First-principles data

PBEsol+D3(BJ) gives CuSi (#194) (remark: doubtful) an electronic DOS in a window of about ±0.2 eV centered on the Fermi energy of 0.371 states/eV per atom.